Computed values

W2S3Se (space group #6), 2D sheet, 1 layer | HSE06@PBE (remark: doubtful) | electron affinity (EA): 3.56 eV